Relaxed structures from a DFT study of an ordered monolayer of the thiol C8H18S (R-SH → RS* + ½ H2, R = octyl) on bare Re(0001)

They can include metastable forms, forms that only their symmetry keeps from distorting, and reference structures, such as a clean host or a free molecule. Many lattices were held, and may come from another functional. Learned potentials proposed many of the starting structures, and made any amorphous part.

A slab (8 C, 17 H, 12 Re and 1 S atoms), relaxed in rev-vdW-DF2 with the first 6 atoms held:
38
Lattice="0 4.7658 0 -4.1273 -2.3829 0 0 0 36" pbc="T T F"
Re -1.376 -0.794 1
Re -2.752 1.589 1
Re 0 1.589 1
Re -2.752 -1.589 3.226
Re -1.376 0.794 3.226
Re 0 3.177 3.226
Re -2.763 1.595 5.513
Re -0.007 1.587 5.514
Re -1.376 -0.784 5.582
Re -2.786 -1.605 7.628
Re -4.12 0.773 7.687
Re -1.395 0.821 7.689
S -1.282 -0.723 9.531
H -3.603 2.6 10.814
C -0.371 4.414 11.118
H -3.483 0.142 11.229
H -1.039 0.301 11.703
C -0.029 3.135 11.858
H -0.949 2.537 11.998
H -2.597 1.628 13.082
C -3.518 1.03 13.221
H -2.49 -0.865 13.423
H -0.069 4.046 13.824
C -3.185 -0.234 14.009
H -4.106 -0.835 14.134
H -1.659 0.66 15.255
C -2.584 0.063 15.381
H -1.561 2.94 15.653
H -3.28 0.709 15.95
C -2.268 -1.18 16.208
H -3.19 -1.78 16.33
H -0.756 -0.273 17.453
C -1.689 -0.851 17.584
H -0.707 2 17.936
H -2.386 -0.18 18.118
C -1.411 2.682 18.439
H -2.338 2.117 18.631
H -0.978 2.954 19.415

A slab (8 C, 17 H, 12 Re and 1 S atoms), relaxed in rev-vdW-DF2 with the first 6 atoms held:
38
Lattice="0 4.7658 0 -4.1273 -2.3829 0 0 0 36" pbc="T T F"
Re -1.376 -0.794 1
Re -2.752 1.589 1
Re 0 1.589 1
Re -2.752 -1.589 3.226
Re -1.376 0.794 3.226
Re 0 3.177 3.226
Re -1.386 -0.794 5.526
Re -0.009 1.587 5.525
Re -2.746 1.597 5.566
Re -0.006 3.178 7.596
Re -2.778 -1.556 7.701
Re -1.364 0.761 7.702
S -2.273 1.875 9.645
H -0.226 3.007 10.22
C -3.582 1.188 10.769
H -4.067 2.084 11.196
H -2.664 -0.662 11.391
C -2.919 0.32 11.832
H -1.956 0.777 12.13
H -0.629 2.082 12.81
C -3.783 0.146 13.083
H -4.021 1.143 13.504
H -2.903 3.049 13.757
C -3.099 -0.702 14.155
H -2.101 -0.272 14.369
H -0.744 1.11 15.269
C -3.887 -0.801 15.46
H -4.111 0.219 15.829
H -2.953 2.153 16.195
C -3.147 -1.58 16.547
H -2.148 -1.125 16.699
H -0.733 0.248 17.742
C -3.888 -1.627 17.883
H -0.003 1.787 18.199
H -2.835 1.406 18.69
C -3.093 2.437 18.983
H -2.147 2.967 19.186
H -3.658 2.387 19.927

A slab (8 C, 17 H, 12 Re and 1 S atoms), relaxed in rev-vdW-DF2 with the first 6 atoms held:
38
Lattice="0 4.7658 0 -4.1273 -2.3829 0 0 0 36" pbc="T T F"
Re -1.376 -0.794 1
Re -2.752 1.589 1
Re 0 1.589 1
Re -2.752 -1.589 3.226
Re -1.376 0.794 3.226
Re 0 3.177 3.226
Re -2.761 1.588 5.525
Re -0.01 1.589 5.524
Re -1.37 -0.786 5.567
Re -2.758 -1.586 7.599
Re -4.115 0.761 7.7
Re -1.402 0.829 7.699
S -0.888 -0.504 9.641
H -2.949 2.986 10.231
C -2.176 -1.213 10.774
H -2.663 -0.326 11.219
H -1.209 1.715 11.353
C -1.479 2.684 11.815
H -0.522 3.161 12.101
H -3.282 2.005 12.822
C -2.311 2.467 13.08
H -2.558 -1.316 13.529
H -1.382 0.606 13.685
C -1.583 1.608 14.113
H -0.588 2.051 14.312
H -3.329 1.003 15.246
C -2.34 1.467 15.432
H -2.557 2.475 15.836
H -1.38 -0.36 16.1
C -1.586 0.658 16.487
H -0.593 1.119 16.655
H -3.303 0.059 17.654
C -2.332 0.562 17.817
H -2.579 1.581 18.167
H -1.286 3.569 18.579
C -1.547 -0.175 18.902
H -0.604 0.348 19.133
H -2.125 -0.254 19.836

A slab (16 C, 34 H, 28 Re and 2 S atoms), relaxed in rev-vdW-DF2 with the first 14 atoms held:
80
Lattice="-6.8788 -7.1486 0 4.1273 -2.3829 0 0 0 36" pbc="T T F"
Re -2.752 -7.943 1
Re -4.127 -5.56 1
Re -1.376 -5.56 1
Re -2.752 -3.177 1
Re 0 -3.177 1
Re 2.751 -3.177 1
Re 1.376 -0.794 1
Re -5.503 -6.354 3.226
Re -2.751 -6.354 3.226
Re 0 -6.354 3.226
Re -1.376 -3.971 3.226
Re 1.376 -3.971 3.226
Re 0 -1.589 3.226
Re 2.752 -1.589 3.226
Re -1.392 -5.555 5.507
Re -4.144 -5.549 5.498
Re -0.012 -3.174 5.528
Re 2.735 -3.171 5.517
Re 1.361 -0.795 5.518
Re -2.766 -7.94 5.584
Re -2.76 -3.168 5.596
Re -2.771 -6.32 7.648
Re 0.002 -1.594 7.603
Re -5.494 -6.361 7.67
Re -0.04 -6.357 7.656
Re -1.371 -3.976 7.689
Re 1.365 -3.915 7.728
Re 2.689 -1.621 7.704
S -2.74 -7.928 9.433
S -2.747 -3.188 9.473
H -5.388 -7.719 10.758
C -2.236 -8.23 11.191
H -1.407 -5.087 11.246
H -1.316 -7.634 11.308
C -2.34 -3.152 11.302
H -0.183 -0.734 11.297
H -1.409 -2.567 11.371
C -6.127 -7.317 11.476
H -3.115 -5.129 11.694
H -3.028 -7.799 11.824
H 0.969 -4.977 11.79
C -2.175 -4.563 11.848
H 2.229 -2.263 12.589
C -5.648 -7.512 12.915
H -4.722 -6.922 13.072
H 0.564 -2.407 13.155
H -0.815 -6.508 13.28
C -1.79 -4.578 13.334
C 1.494 -1.82 13.289
H -0.86 -3.994 13.476
H -6.389 -7.086 13.617
H -2.515 -6.575 13.754
C -1.584 -5.99 13.886
H -2.566 -4.056 13.928
H -1.146 -1.485 14.496
C 1.988 -1.956 14.728
H -3.961 -8.514 14.849
H 1.311 -3.984 15.052
H -4.342 -5.591 15.248
C 2.242 -3.394 15.17
C -1.173 -6.035 15.358
H 1.252 -1.489 15.41
H -0.238 -5.458 15.498
H -1.905 -8.034 15.749
C -0.967 -7.459 15.877
H -1.937 -5.524 15.974
H -0.433 -3.059 16.416
C 2.729 -3.495 16.616
H -0.465 -0.527 16.719
H -2.098 -3.131 17.029
C -1.162 -2.55 17.068
H -3.744 -7.123 17.214
C -4.658 -5.145 17.341
H 1.994 -3.008 17.283
H -3.713 -4.585 17.464
H -5.421 -7.138 17.799
C -4.472 -6.578 17.838
H -1.275 -7.006 17.97
H -0.781 -2.599 18.101
H -4.112 -6.606 18.878

A slab (16 C, 34 H, 28 Re and 2 S atoms), relaxed in rev-vdW-DF2 with the first 14 atoms held:
80
Lattice="-6.8788 -7.1486 0 4.1273 -2.3829 0 0 0 36" pbc="T T F"
Re -2.752 -7.943 1
Re -4.127 -5.56 1
Re -1.376 -5.56 1
Re -2.752 -3.177 1
Re 0 -3.177 1
Re 2.751 -3.177 1
Re 1.376 -0.794 1
Re -5.503 -6.354 3.226
Re -2.751 -6.354 3.226
Re 0 -6.354 3.226
Re -1.376 -3.971 3.226
Re 1.376 -3.971 3.226
Re 0 -1.589 3.226
Re 2.752 -1.589 3.226
Re -2.77 -7.941 5.544
Re -4.148 -5.551 5.515
Re -2.773 -3.183 5.528
Re -0.026 -3.182 5.506
Re 1.351 -0.795 5.546
Re -1.373 -5.544 5.568
Re 2.742 -3.168 5.551
Re -2.796 -6.324 7.584
Re 1.356 -3.959 7.584
Re -4.115 -8.743 7.678
Re -5.497 -6.363 7.662
Re -0.019 -6.357 7.716
Re -1.407 -3.905 7.717
Re -0.018 -1.621 7.708
S -0.015 -0.037 9.489
S -0.866 -5.21 9.691
H -3.076 -6.384 9.872
C -2.244 -6.107 10.567
H 1.578 -2.756 10.832
H -1.789 -7.052 10.912
H -1.836 -1.958 11.168
H -3.302 -4.38 11.304
C 3.694 -2.691 11.271
C 2.308 -3.28 11.481
H -3.107 -8.84 11.729
C -2.825 -5.29 11.714
H 0.364 -0.951 11.682
H -4.616 -6.496 11.809
H -2.009 -4.951 12.381
C -3.84 -6.123 12.506
H -0.224 -3.228 12.685
H -3.331 -7.023 12.905
C 1.925 -3.121 12.956
H 0.518 -4.757 13.172
H 1.964 -2.044 13.214
H -0.927 -6.889 13.294
C 0.551 -3.664 13.344
H 2.694 -3.606 13.589
C -4.505 -5.39 13.673
H -6.24 -6.682 13.783
H -3.725 -4.996 14.352
C -5.458 -6.292 14.463
H -1.921 -3.466 14.666
H -4.902 -7.181 14.819
C 0.236 -3.35 14.809
H 0.275 -2.251 14.955
H -1.149 -4.972 15.183
H -2.527 -7.08 15.313
C -1.11 -3.871 15.303
H 1.041 -3.763 15.449
C -2.003 -7.994 15.656
H 3.094 -2.069 15.67
C -2.997 -8.904 16.381
H -1.231 -7.65 16.37
H 0.57 -6.068 16.679
H 0.271 -0.301 16.69
C -1.385 -3.509 16.765
H -1.369 -2.408 16.873
H -2.73 -5.163 17.225
H -4.161 -7.315 17.322
C -2.713 -4.062 17.281
H -0.556 -3.887 17.393
C -3.637 -8.244 17.602
H 2.509 -1.759 18.088
H -2.895 -3.777 18.329
H -2.874 -7.979 18.354

A slab (16 C, 34 H, 28 Re and 2 S atoms), relaxed in rev-vdW-DF2 with the first 14 atoms held:
80
Lattice="-6.8788 2.3829 0 -5.503 -4.7658 0 0 0 36" pbc="T T F"
Re -8.255 -3.177 1
Re -5.503 -3.177 1
Re -9.63 -0.794 1
Re -6.879 -0.794 1
Re -4.127 -0.794 1
Re -1.376 -0.794 1
Re -5.503 1.589 1
Re -6.879 -3.972 3.226
Re -11.006 -1.589 3.226
Re -8.255 -1.589 3.226
Re -5.503 -1.589 3.226
Re -2.752 -1.589 3.226
Re -6.879 0.794 3.226
Re -4.127 0.794 3.226
Re -8.255 -3.178 5.486
Re -5.496 -3.184 5.502
Re -6.86 -0.794 5.485
Re -5.503 1.587 5.507
Re -9.634 -0.784 5.615
Re -4.12 -0.805 5.617
Re -1.386 -0.81 5.553
Re -6.862 -3.979 7.589
Re -8.202 -1.647 7.623
Re -6.887 0.805 7.592
Re -4.136 0.828 7.635
Re -11.069 -1.636 7.692
Re -5.567 -1.608 7.681
Re -2.677 -1.535 7.953
S -9.55 -1.051 9.418
S -4.359 -0.628 9.5
H -5.843 2.017 10.923
H -4.884 -3.449 11.142
C -9.654 -1.464 11.213
H -8.933 -2.284 11.364
H -6.287 -1.82 11.381
C -4.474 -0.647 11.391
C -11.086 -1.854 11.519
H -6.558 -0.086 11.528
H -3.775 -1.426 11.729
H -4.087 0.333 11.716
H -9.308 -0.581 11.774
C -5.9 -0.906 11.872
H -7.643 1.515 12.686
H -6.54 -3.903 12.844
C -11.347 -2.092 13
C -0.445 0.024 13.258
H -10.735 -2.936 13.37
C -5.976 -1.052 13.405
H -7.808 -2.211 13.477
H -11.022 -1.212 13.587
H -8.051 -0.472 13.619
H -5.317 -1.88 13.723
C -7.392 -1.298 13.943
H -5.561 -0.146 13.883
H -2.607 -1.276 14.468
H -2.837 0.47 14.552
C -0.775 -0.153 14.734
C -2.263 -0.365 14.998
H -7.079 1.379 15.142
H -5.926 -4.032 15.294
H -9.316 -2.585 15.541
C -7.483 -1.429 15.469
H -9.564 -0.843 15.6
H -6.84 -2.26 15.811
H -7.068 -0.522 15.946
C -8.91 -1.652 15.976
H -4.424 -1.642 16.267
H -4.684 0.11 16.328
C -2.594 -0.479 16.484
C -4.079 -0.71 16.745
H -2.002 -1.3 16.925
H -2.259 0.439 16.998
C -9.024 -1.717 17.502
H -10.872 -2.88 17.594
H -4.242 -3.505 17.658
H -4.303 -0.781 17.822
H -8.372 -2.522 17.886
H -8.627 -0.781 17.937
C -10.458 -1.938 17.988
H -10.508 -1.986 19.087

A slab (8 C, 17 H, 16 Re and 1 S atoms), relaxed in rev-vdW-DF2 with the first 8 atoms held:
42
Lattice="-2.7515 -4.7658 0 4.1273 -2.3829 0 0 0 36" pbc="T T F"
Re 1.376 -5.56 1
Re 0 -3.177 1
Re 2.751 -3.177 1
Re 1.376 -0.794 1
Re -1.376 -3.971 3.226
Re 1.376 -3.971 3.226
Re 0 -1.589 3.226
Re 2.752 -1.589 3.226
Re -1.388 -5.551 5.519
Re 1.355 -5.549 5.521
Re -0.013 -3.173 5.52
Re 2.74 -3.17 5.584
Re -1.374 -3.975 7.603
Re -0.01 -6.3 7.695
Re 1.324 -3.988 7.691
Re 0.002 -1.591 7.67
S 2.764 -3.165 9.482
H -1.463 -4.886 10.553
H -0.151 -2.178 11.014
C -0.522 -1.145 11.119
C -2.155 -4.928 11.419
H 1.557 -6.294 11.547
H 2.806 -3.5 11.879
H 0.437 -4.274 12.254
H 1.795 -1.599 12.499
C -1.388 -5.361 12.675
C -0.274 -4.402 13.095
H -0.702 -3.399 13.291
H 0.656 -0.717 13.519
H 2.304 -3.772 14.042
H 0.922 -5.879 14.13
C 0.47 -4.89 14.34
C 1.552 -3.934 14.841
H 1.105 -2.941 15.039
H -0.262 -5.063 15.153
H -0.006 -0.94 15.833
H -1.427 -3.044 15.901
C 2.259 -4.432 16.102
C 3.344 -3.478 16.601
H 2.922 -2.489 16.843
H 1.508 -4.589 16.899
H -0.287 -1.481 17.506

A slab (8 C, 17 H, 16 Re and 1 S atoms), relaxed in rev-vdW-DF2 with the first 8 atoms held:
42
Lattice="2.7515 4.7658 0 -5.503 0 0 0 0 36" pbc="T T F"
Re -2.751 1.589 1
Re 0 1.589 1
Re -1.376 3.971 1
Re 1.376 3.971 1
Re -4.127 0.794 3.226
Re -1.376 0.794 3.226
Re -2.751 3.177 3.226
Re 0 3.177 3.226
Re 0.013 1.583 5.531
Re -1.366 3.966 5.533
Re 1.388 3.964 5.53
Re -2.76 1.594 5.56
Re -1.37 0.789 7.592
Re -0.001 3.176 7.614
Re -4.164 0.758 7.714
Re -2.736 3.231 7.713
S -3.337 1.937 9.646
H -1.303 0.524 9.981
C -1.956 1.158 10.628
H -0.591 2.818 10.612
H -2.469 0.468 11.324
C -1.14 2.21 11.359
H 0.476 0.848 11.818
H -1.819 2.907 11.889
H 1.327 3.142 12.3
C -0.163 1.579 12.353
H -0.732 1.001 13.107
C 0.722 2.607 13.059
H 0.082 3.374 13.541
H -3.233 1.207 13.627
C -3.861 1.984 14.109
H -2.335 3.522 14.066
C -2.957 2.995 14.815
H -4.473 1.452 14.862
H 1.921 3.776 15.292
H -1.438 1.573 15.397
H -0.495 3.892 15.824
C -2.05 2.363 15.872
H -2.674 1.851 16.628
C -1.136 3.378 16.558
H -1.725 4.152 17.079
H -0.479 2.9 17.302

A slab (8 C, 17 H, 16 Re and 1 S atoms), relaxed in rev-vdW-DF2 with the first 8 atoms held:
42
Lattice="-2.7515 -4.7658 0 4.1273 -2.3829 0 0 0 36" pbc="T T F"
Re 1.376 -5.56 1
Re 0 -3.177 1
Re 2.751 -3.177 1
Re 1.376 -0.794 1
Re -1.376 -3.971 3.226
Re 1.376 -3.971 3.226
Re 0 -1.589 3.226
Re 2.752 -1.589 3.226
Re 1.361 -5.551 5.514
Re -0.008 -3.168 5.528
Re 1.365 -0.79 5.53
Re 2.738 -3.168 5.582
Re -1.378 -3.969 7.598
Re 0.003 -1.589 7.639
Re 0.006 -6.282 7.71
Re 1.319 -4.003 7.707
S 2.626 -3.109 9.522
H -0.053 -3.733 10.629
H 1.255 -1.586 10.783
C 1.692 -2.558 11.061
C 0.634 -3.561 11.481
H 1.103 -4.537 11.705
H 2.468 -2.404 11.829
H -1.974 -4.158 12.288
H -0.588 -2.069 12.464
C -0.153 -3.06 12.696
C -1.265 -4.016 13.13
H -0.833 -5.016 13.332
H 0.537 -2.895 13.546
H 3.029 -2.251 14.058
H 1.669 -4.917 14.164
C -2.013 -3.526 14.37
C 1.027 -6.865 14.86
H 0.095 -0.713 15.048
H -1.284 -3.361 15.188
H 1.221 -2.742 15.85
H -0.129 -5.387 15.935
C 0.319 -6.38 16.126
C 1.997 -2.583 16.619
H 1.071 -6.226 16.922
H 2.43 -3.569 16.856
H 1.496 -2.209 17.525
